Calculated properties

1. MoW2Se3Te3, sheet: PET-MAD-S 1.6 (machine-learned potential) (remark: doubtful: the cell and its end members may not have kept one structure) energy of mixing from WSeTe and MoSeTe as such sheets 3.032 meV/atom
2. Mo2WSe3Te3, atomically thin sheet: r²SCAN (remark: doubtful: the cell and its end members may not have kept one structure) energy of mixing from WSeTe and MoSeTe as such sheets -2.064 meV/atom